| crystal | space group | case | theory | remark | result |
|---|---|---|---|---|---|
| (111) surface of TiN with a full oxygen overlayer where the next nitrogen layer would lie and hydrogen on every third oxygen atom | - | C atom (in C4H8O; bonded to 2 H and 2 C; one of 2 alike) of reacted butanal (turned into C4H9O2 (with OH from the slab, on Ti)), adsorbate coverage of 1.08 per nm² | r2SCAN ΔSCF on r2SCAN+rVV10 geometries | not checked against measurements; an idealized termination; other products may be lower; the hole is probably overscreened in this small cell | core-level C 1s binding-energy shift (relative to C bonded to 2 H and 2 C in gaseous butanal, 1.52 and 1.52 Å from its heavy neighbours, after adding the adsorbate-free surface's work function) -2.37 eV; final-state (screening) part of the C 1s shift (relative to C bonded to 2 H and 2 C in gaseous butanal, 1.52 and 1.52 Å from its heavy neighbours, after adding the adsorbate-free surface's work function) -1.51 eV |
| the reaction CO* → C* + O* on Al-terminated RuAl(100) | - | - | r2SCAN+rVV10//rev-vdW-DF2 | not checked against measurements | reaction energy with each species adsorbed separately -0.29 eV |
| the gas-phase ion-pair formation e⁻ + BHF → BH⁺ + F⁻ + e⁻ | - | - | PBE0-D3(BJ)//ωB97X-D3(BJ) | not checked against measurements | thermochemical reaction threshold ΔE(0 K) 12.87 eV |
| NH adsorbed on the SiCl-precovered Si-terminated CoSi2(111) surface (5.4 SiCl/nm²) | - | simulation cell of 1.12 nm² in the surface plane | optB88-vdW//rev-vdW-DF2 | the same calculation in rev-vdW-DF2 missed its lab check on clean surfaces | formation energy relative to NH3(g) and H2(g) 0.32 eV; E_ads − E_ads(clean surface), positive if weaker 0.11 eV |
| amorphous InGaZnO_x (In/Ga/Zn molar ratio 1/1/2) | - | Ga atom (bonded to 4 O; 3.93 Å from the defect) at an O vacancy holding one H (charge -1; as H on metal; the missing O was bonded to 1 In and 2 Zn; nearest metals Zn at 1.9 Å, Zn at 2.3 Å, Zn at 2.9 Å, In at 2.9 Å and Zn at 3.3 Å) | r2SCAN | not checked against measurements; a learned potential made the glass; it may ionize in a larger cell; metals trap two of the electrons, and in HSE06 such forms are almost never as stable as charge +1; includes a lasting rearrangement of the glass; without the cell's charged background, about 0.2 eV higher per unit of positive charge; with the core hole its sign may differ | Ga 1s BE shift (initial state only) vs. mean Ga BE of the defect-free film 0.30 eV; initial-state chemical shift of the Ga 1s XPS binding energy from the same atom's defect-free value 0.26 eV |
| clean Si(001)-2×1, with its top layer of Sb | - | reaction Si (adatom) + Sb (top layer) → Si (top layer) + Sb (adatom) (an adatom's exchange into the top layer), 2.36 nm² cell | HSE06-D3(BJ)//r2SCAN+rVV10 | not checked against measurements | reaction energy ΔE -0.19 eV; ΔE_rxn, product at the best site found -0.32 eV |
| single gas-phase pair of neutral Os and Au atoms | - | lowest potential curve found, separated-atom asymptote set to zero | scalar-relativistic ωB97M-V | not checked against measurements; lacks spin-orbit coupling, which matters here | two-body interaction energy at 1.2 Å separation 126.1 eV; two-body interaction energy at 1.3 Å separation 79.92 eV; two-body interaction energy at 1.4 Å separation 50.99 eV; two-body interaction energy at 1.5 Å separation 32.60 eV; two-body interaction energy at 1.6 Å separation 20.56 eV; two-body interaction energy at 1.8 Å separation 7.507 eV |
| scission of surface-bound W(CO)4 into surface-bound W(CO)3 and CO on W(110) | - | - | rev-vdW-DF2 | this method missed its lab check; the barrier may be far too high, as the path may not begin at the reactant's lowest pose | forward activation barrier from the adsorbed reactant 0.63 eV |
| Si(100)-(2×1):H with one H per dimer atom | - | reaction Hf(MeCp)2Me(OMe) → Hf(MeCp)2(OMe)* + Me* (opening one of the surface's Si-Si bonds; Hf(MeCp)2Me(OMe) = methoxo(methyl)bis(methylcyclopentadienyl)hafnium), lateral cell area: 1.18 nm² | optB88-vdW//r2SCAN+rVV10 | r2SCAN+rVV10 missed its lab check on barriers; from a constrained structure, not a true saddle | transition-state energy relative to the adsorbed state 1.38 eV; transition-state level, with the zero of energy at the separated reactants 0.47 eV |
| amorphous Ga-Zn-O with Ga:Zn = 1:5 | - | O atom (bonded to 1 Ga and 2 Zn; 3.71 Å from the defect) at an O vacancy holding two H (charge +2; as one H on metal and a hydroxyl; the missing O was bonded to 4 Zn; nearest metals Zn at 2.1 Å, Zn at 2.2 Å, Zn at 2.3 Å, Zn at 2.8 Å and Zn at 3.7 Å) | HSE06 on r2SCAN geometries | such values missed their lab check; a learned potential made the glass | ¹⁷O C_Q 6.19 MHz |
| SrTiO3–LaAlO3 perovskite superlattice with (111) orientation | - | period of 1 + 1 cation planes, relaxed to zero stress | HSE06 on r2SCAN+rVV10 geometries | not checked against measurements | E_form from 0.5 perovskite-type SrTiO3 and 0.5 perovskite-type LaAlO3 51.2 meV per formula unit |
| HfZrO4 | P21 | Zn on Hf's site, an ordered alloy | r2SCAN with HSE06 band edges | a further charge may be stable | maximum stable charge state 0.00 e; lowest stable net charge -2 e |